First-principles data

Si(111):H with one H per top Si, etch step (*Si)2Si(OH)2 + H2O(g) + NH3(g) → (*Si)Si(OH)3 + *SiH + NH3(g) (H2O breaking the Si-Si back bond, with NH3 as the proton's relay; once the site has reacted with 1 H2O), cell area 1.15 nm² by transition-state theory on rev-vdW-DF2//r2SCAN+rVV10 (remark: r2SCAN+rVV10 missed its lab check on barriers; a higher saddle may lie on the way) => log10 of the rate constant of crossing the barrier in s⁻¹ (from the adsorbed state, 25 °C) -5.4, log10 of the rate constant of crossing the barrier in s⁻¹ (from the adsorbed state, 250 °C) 1.9, log10 of the rate constant of crossing the barrier in s⁻¹ (from the adsorbed state, 600 °C) 5.9
hydroxylated (101) surface of α-cristobalite SiO₂, 4.9 OH nm⁻², all single silanols, reaction O-Sn(NMe2)3* + H → O-Sn(NMe2)2* + HNMe2 (ligand's removal by a hydrogen atom; following O-H* + Sn(NMe2)4 → O-Sn(NMe2)3* + HNMe2; the grafted Sn is bonded to one O of the surface), surface supercell of 1.63 nm² by transition-state theory on RPBE//r2SCAN+rVV10 (remark: not checked against measurements; a barrierless path may exist; a lower path may exist; the surface has already gained unpaired spins) => log10 of the rate constant of crossing the barrier in s⁻¹ (from the adsorbed state, 100 °C) 4.8, log10 of the rate constant of crossing the barrier in s⁻¹ (from the adsorbed state, 200 °C) 6.6, log10 of the rate constant of crossing the barrier in s⁻¹ (from the adsorbed state, 300 °C) 7.8, log10 of the rate constant of crossing the barrier in s⁻¹ (from the adsorbed state, 400 °C) 8.6
Si(001)-(2×1) with all other surface sites capped by H, reaction AsH2C(CH3)3(g) → AsHC(CH3)3* + H* (dissociative adsorption; AsHC(CH3)3 goes to the Si atom and H to the Ge atom) at the two atoms of one dimer (bare Si and bare Ge), surface supercell of 2.36 nm² by transition-state theory on HSE06-D3(BJ)//r2SCAN+rVV10 (remark: r2SCAN+rVV10 missed its lab check on barriers) => log10 of the rate constant of crossing the barrier in s⁻¹ (from the adsorbed state, 400 °C) 8.4, log10 of the rate constant of crossing the barrier in s⁻¹ (from the adsorbed state, 600 °C) 9.4, log10 of the rate constant of crossing the barrier in s⁻¹ (from the adsorbed state, 800 °C) 10.1, log10 of the rate constant of crossing the barrier in s⁻¹ (from the adsorbed state, 1000 °C) 10.5